PBEsol gives the (11-20) surface of In2Ga2PSb3 [R-3m] (4.0 Å film) a surface energy σ of 0.38 J m-2.